Calculated properties

Compound  Symmetry  System  Theory  ΔHf [eV/atom]  lab value
PdGeAs2  Cc  -  r²SCAN+rVV10  -0.24  -
In₂MoO₆  P4₁, #76  -  r2SCAN meta-GGA  -1.94  -
Cu₂Ni₃S₄  P321, #150  -  r²SCAN+rVV10  -0.38  -
TaNb₂C₃  P6₃/mmc, #194  spin-restricted  r2SCAN meta-GGA  -0.66  -
tripotassium hydrogen diselenate  C2/m, #12  -  r2SCAN meta-GGA  -1.37  -
thallium(I) sulfide  P6₃/mmc, #194  -  r²SCAN+rVV10  -0.39  Tl2S (anti-CdI2 type): formation enthalpy -97 kJ/mol
Ti₆Fe₄GeC₆As  Pmm2, #25  -  r2SCAN meta-GGA  -0.59  -
MgZrSe₃  R3c, #161  -  r²SCAN+rVV10  -1.44  -
BiNbO₃  P2₁/c, #14  -  r²SCAN+rVV10  -2.19  -
Lu₇ZrFe₈C₈  P4̄m2, #115  -  r2SCAN meta-GGA  -0.32  -
WMoO4  Pmc21  -  r²SCAN+U  -1.99  -
Zn2Nb2Se5  Pca21  -  r²SCAN+rVV10  -0.87  -
V₂B₂O₅  P1̄, #2  -  r²SCAN+U  -2.45  -
Nb₂SeO₆  C2, #5  spin-restricted  r²SCAN+rVV10  -2.32  -
GaSi  P-1  -  r2SCAN meta-GGA  0.04  -
V₄MnNiIrSn  P4/mmm, #123  spin-restricted  r2SCAN meta-GGA  -0.10  -
La₂Mg₃N₄  P3̄m1, #164  -  r2SCAN meta-GGA  -1.00  -
Si2Se3  R-3  -  r²SCAN+rVV10  -0.44  -
Al₂HfSe₅  C2/m, #12  spin-restricted  r²SCAN+rVV10  -1.17  -
FePtInO₅  P2/m, #10  -  r²SCAN+U  -1.36  -
copper zinc germanium sulfide  P4̄2m, #111  -  r2SCAN meta-GGA  -0.55  -
Li₂Ti₂VN₅  Cc, #9  -  r2SCAN meta-GGA  -1.34  -
ZrWO₄  C2/c, #15  -  r2SCAN meta-GGA  -2.74  -
Cu2PdGeO5  P2/m  -  r2SCAN meta-GGA  -1.05  -
Na2CaO2  I-42d  -  r2SCAN meta-GGA  -1.96  -
Ag₃GaSnO₅  C2/m, #12  -  r²SCAN+rVV10  -1.15  -
Te₂S₅  C2, #5  -  r²SCAN+rVV10  0.05  -
BiAsTeSe₂  R3m, #160  -  r²SCAN+rVV10  -0.23  -
YGa₄N₅  Cmc2₁, #36  -  r2SCAN meta-GGA  -0.87  -
Zn3O2Te  Cc  -  r²SCAN+rVV10  -1.08  -
ScIn3S6  C2/c  -  r²SCAN+rVV10  -1.11  -
TaIr  Pmma, #51  -  r²SCAN+rVV10  -0.61  -